Calculated properties

With r2SCAN+rVV10, we obtain for a surface Hf atom (bonded to 6 O, and to O of the adsorbate; 3.0 Å below the adsorbate-free surface's top heavy atom) beside intact adsorbed SiMe3(OH) on amorphous HfO2 with 6.7 OH per nm² (coverage 0.84 per nm²) (remark: one small patch, and a learned potential made the glass) a shortest Hf–O bond length of 2.05 angstrom, a longest Hf–O bond length of 2.33 angstrom and a Hf–O(ads) bond length of 2.32 angstrom.